Computed values

## Ti3SnO8 (C222, #21)
RPA@r²SCAN results
formation energy referenced to the I41/amd phases of TiO2 and SnO2: 18.69 meV/atom